{"compound": "K2SiN2", "space_group": "Ibam, No. 72", "method": "r2SCAN", "bulk modulus [GPa]": 46}
{"compound": "ZnMg2Sc2", "space_group": "I4/mmm, No. 139", "method": "r2SCAN+rVV10", "bulk modulus [GPa]": 57}
{"compound": "sillenite TiBi12O20", "method": "r2SCAN", "bulk modulus [GPa]": 61}
{"compound": "GaGeO3", "space_group": "P-31m, No. 162", "method": "r2SCAN", "bulk modulus [GPa]": 139}
{"compound": "GaSr2GeP", "space_group": "Cmc21, No. 36", "method": "r2SCAN+rVV10", "bulk modulus [GPa]": 44}
{"compound": "ZnMg3Te4", "space_group": "I-42m, No. 121", "method": "r2SCAN+rVV10", "bulk modulus [GPa]": 42}
{"compound": "V25O32", "space_group": "P1, No. 1", "method": "r2SCAN+U", "bulk modulus [GPa]": 178}
{"compound": "ZnHg4S5", "space_group": "R3m, No. 160", "method": "r2SCAN", "bulk modulus [GPa]": 61}
{"compound": "ThCo2Sn2", "space_group": "P4/nmm", "method": "r2SCAN", "bulk modulus [GPa]": 104}
{"compound": "rock-salt BaTe", "space_group": "Fm-3m", "method": "PBEsol", "bulk modulus [GPa]": 32, "experimental value": "bulk modulus 29.4 GPa (high-pressure x-ray diffraction)"}
{"compound": "CdSr3O4", "space_group": "Pm-3m, No. 221", "method": "r2SCAN", "bulk modulus [GPa]": 101}
{"compound": "Li4GaCr3O8", "space_group": "P2/m", "method": "r2SCAN+U", "bulk modulus [GPa]": 139}